DFT results

Calculations on orthorhombic Al<sub>4</sub>PAsSb<sub>2</sub> (Amm2) with r²SCANh yield a volume per atom of 25.2 Å3/atom.
Calculations on trigonal TeP<sub>2</sub>O<sub>6</sub>Cl<sub>2</sub> (P-3) with r²SCAN+rVV10 yield a volume per atom of 19.2 Å3/atom.